Simulation summary

harmonic transition-state theory on optB88-vdW//rev-vdW-DF2 run on the reaction AlH2Cl* → AlH2* + Cl* on Al/Cu-terminated η2-CuAl(001) (axes b < c < a) (remark: the same calculation in rev-vdW-DF2 missed its lab check on barriers) finished: base-10 logarithm of the forward reaction rate constant in s⁻¹ at 200 °C = 9.8, base-10 logarithm of the forward reaction rate constant in s⁻¹ at 300 °C = 10.2, base-10 logarithm of the forward reaction rate constant in s⁻¹ at 400 °C = 10.5, log10 of the reverse rate coefficient in s⁻¹ per surface site at 300 °C, for unit coverages of the reacting species = 10.0, log10 of the reactive sticking probability at 300 °C = 0.0
harmonic transition-state theory on RPBE//rev-vdW-DF2 run on the reaction SiH2I2* → SiHI2* + H* on Co/Si-terminated CoSi(100) precovered with 20.5 Co per nm², 1.17 nm² cell (remark: an adsorbed state may be short-lived; it may split as it lands; the saddle is mainly another motion than the bond's breaking; further bonds break past the saddle) finished: base-10 logarithm of the forward reaction rate constant in s⁻¹ at 200 °C = 11.0, base-10 logarithm of the forward reaction rate constant in s⁻¹ at 300 °C = 11.3, base-10 logarithm of the forward reaction rate constant in s⁻¹ at 400 °C = 11.5